DFT results

formula	space group	method	crystal density [g/cm^3]	DOS at EF [per eV per atom]
La2PtGe2	P42mc	GGA-PBEsol	8.59	0.76